Simulation summary

| formula | symmetry | case | functional | computed energy gap [eV] |
|---|---|---|---|---|
| ordered AgSn₀.₅Ge₀.₅As | P1, No. 1 | fixed Au₂SnGeAs₂ cell | HSE06 | 0.00 |